First-principles data

Within r²SCAN+rVV10, the reaction 1/2 O2(g) → O(surface) on O-covered Cu(111) at a coverage of 27.3 O atoms/nm², starting from the clean surface (surface area of 0.66 nm² per cell) (remark: this method missed its lab check; a rebuilt layer, which a real surface needn't reach) is found to have an integral reaction energy at this coverage, averaged from zero coverage of -1.50 eV and an average ΔE of reaction over the coverage range from 18.2 per nm² to the present coverage of -1.41 eV.